crystal, symmetry, case, measured, theory, remark, magnetic moment per atom [μ_B/atom]
rhombohedral BiFeO3, R3c, -1.5% biaxial strain in the (0001) plane, "BiFeO3 (perovskite): saturation moment per atom 0.01 μB (in a saturating field, 5 K, weak ferromagnetism of canted antiferromagnet, epitaxial film, SQUID magnetometry)", hybrid DFT (HSE06), -, 0.00
FeB2N3, R32, -1.6% biaxial strain in the (0001) plane, -, rev-vdW-DF2, -, 0.17
CrHf4NbN6 (chromium hafnium niobium nitride), P-3m1, -, -, HSEsol, -, 0.17
TiCsICl2, P4/mmm, -2.25% uniaxial strain along [100], -, DFT-PBE, -, 0.40
SrVO3 (strontium vanadium oxide), Pm-3m, on the lattice of SrMoO3, -, RPBE, -, 0.19
Ti-Co compound TiCo, Pm-3m, at 4 GPa, -, DFT-PBEsol, doubtful, 0.32
Na5FeO4, Pmmn, -, -, PBE+U, -, 0.50
CoFeF4 (cobalt iron fluoride), Cmmm, -, -, DFT-PBE, -, 0.22
VWSeTe3, P3m1, on the lattice of WMoSeTe3, -, DFT (LDA), -, 0.12
NdS (neodymium sulfide), Fm-3m, -, -, hybrid DFT (HSE06), -, 1.55
β-MnO2, P4_2/mnm, -, -, SCAN, -, 0.00
MnCo3PbGa3, R3, +1% biaxial strain in the (0001) plane, -, PW91, -, 0.62
ZnMn2O4 (zinc manganese oxide), Imma, "+1% biaxial strain in the (001) plane, other dimensions held", -, DFT (LDA), -, 0.29
Ru-Co compound Ru5Co, P-3m1, "+3% biaxial strain in the (0001) plane, other dimensions held", -, DFT-PBE, -, 0.21
MnCl2 (manganese chloride), -, "two-dimensional (2D) nanosheet, on the lattice of CoCl2", -, revPBE, -, 1.67
NbMnFe4, P-6m2, -, -, DFT (r2SCAN), -, 1.93